Calculated properties

We ran PBEsol on Ni_Sc^{0} in intermetallic ScIrNiIn (F-43m, No. 216) (32-atom cell) and found that its DOS within ~0.4 eV of EF is 0.602 states/eV per atom.

When Bi_W in niobium tungsten telluride NbWTe4 (P-3m1, No. 164) (1 in 6) is calculated with HSE03, the DOS within ~0.4 eV of EF is 0.498 states/eV per atom.

When Vac_Pt^{0} in intermetallic Fe2PtNi (I4/mmm, No. 139) (32-atom cell) is calculated with PBEsol, the DOS within ~0.4 eV of EF is 0.888 states/eV per atom, the DOS spin polarization near EF is -30.15 % and the largest local magnetic moment (spin contribution) is 2.759 μB.

We ran HSE12s on intermetallic Sr2Au3Al (Pmm2, No. 25) and found that its DOS within ~0.4 eV of EF is 0.480 states/eV per atom.

When AuInSn (P63mc) is calculated with optB86b-vdW, the DOS within ~0.4 eV of EF is 0.417 states/eV per atom.

When intermetallic Mg5Sn2 (Ibam, No. 72) is calculated with HSE06, the DOS within ~0.4 eV of EF is 0.340 states/eV per atom.

We ran r²SCAN+rVV10 on Na_Pt (site 3 of 3) in tetragonal Pt3Al (P4/mbm, No. 127) (8.33% Na) and found that its DOS within ~0.4 eV of EF is 0.433 states/eV per atom.

When Pt_Ni in nickel aluminum sulfide NiAlS2 (I-42d, No. 122) (25% Pt) is calculated with LDA, the DOS within ~0.4 eV of EF is 0.610 states/eV per atom, the DOS spin polarization near EF is -32.21 %, the total spin magnetic moment of the cell is 2.38 μB and the largest local magnetic moment (spin contribution) is 0.658 μB.

When C_i^{0} in Sc8C2O (C2/m, No. 12) (33-atom cell) is calculated with PBEsol, the DOS within ~0.4 eV of EF is 0.921 states/eV per atom.

We ran HSE06 on Ge substituting for Co (site 1 of 2) in Co2Si (Pnma) (1 in 16) and found that its DOS within ~0.4 eV of EF is 0.189 states/eV per atom, its DOS spin polarization near EF is 19.77 %, its total spin magnetic moment of the cell is 15.16 μB and its largest local magnetic moment (spin contribution) is 1.901 μB.

We ran LDA (VWN) on Lu_Y (site 2 of 2) in strontium yttrium selenide SrY4Se5 (R-3m, No. 166) (25% Lu) and found that its DOS within ~0.4 eV of EF is 0.423 states/eV per atom.

When Cr_Mo (site 1 of 2) in δ-MoN (P63mc, No. 186) (1 in 16) is calculated with HSE06, the DOS within ~0.4 eV of EF is 0.269 states/eV per atom.

When Ni7PdPt8 (Fmmm) (close pair) is calculated with HSE06 (remark: doubtful: the run may have ended in a false, metastable or unconverged electronic or spin state), the DOS within ~0.4 eV of EF is 0.374 states/eV per atom, the DOS spin polarization near EF is -31.66 %, the total spin magnetic moment of the cell is 23.12 μB and the largest local magnetic moment (spin contribution) is 1.378 μB.

We ran optB86b-vdW on Cd substituting for Cu in Au4CuSn3 (P-6m2) (1 in 4) and found that its DOS within ~0.4 eV of EF is 0.391 states/eV per atom.

When Ge_Si (8-fold site) in scandium platinum aluminum silicide Sc2Pt4AlSi3 (P-4m2, No. 115) (1 in 12) is calculated with optB88-vdW, the DOS within ~0.4 eV of EF is 0.538 states/eV per atom.

We ran PBEsol on Au_Co in intermetallic HfCo2Ga (P4/mmm, No. 123) (1 in 16) (remark: doubtful: the average over energy may be far from the value at the Fermi level itself, and can even change the other way) and found that its DOS within ~0.4 eV of EF is 0.763 states/eV per atom.

We ran AM05 on Ga_Y^{0} in intermetallic Y2IrNi3Ga4 (P-4m2, No. 115) (30-atom cell) and found that its DOS within ~0.4 eV of EF is 0.529 states/eV per atom.

We ran r²SCAN on Co_Fe^{0} (next to 6 Fe) in intermetallic Nb3Fe7CoAl (P3m1, No. 156) (36-atom cell) (remark: not the ground state) and found that its DOS within ~0.4 eV of EF is 0.810 states/eV per atom, its DOS spin polarization near EF is 15.41 %, its total spin magnetic moment of the cell is 49.42 μB and its largest local magnetic moment (spin contribution) is 2.572 μB.

When intermetallic RhCu2In (I-4m2, No. 119) is calculated with vdW-DF3-opt1, the DOS within ~0.4 eV of EF is 0.382 states/eV per atom.

We ran PBEsol on a neutral In interstitial in YIn3Te4 (R-3m) (32-atom cell) and found that its DOS within ~0.4 eV of EF is 0.343 states/eV per atom.

We ran mBEEF on Na_Zr (17-fold site) in Zr5CSb3 (P63/mcm, No. 193) (1 in 20) and found that its DOS within ~0.4 eV of EF is 0.471 states/eV per atom.

We ran r²SCAN on Ni_As (site 1 of 2) in Sc4As3Te (P63/mmc, No. 194) (1 in 18) and found that its DOS within ~0.4 eV of EF is 0.369 states/eV per atom.

When intermetallic Ti3Pd5 (P4/mmm, No. 123) is calculated with r²SCAN, the DOS within ~0.4 eV of EF is 0.697 states/eV per atom.

When Vac_Pd^{0} in intermetallic PdCu6 (R-3m, No. 166) (28-atom cell) is calculated with HSEsol, the DOS within ~0.4 eV of EF is 0.222 states/eV per atom.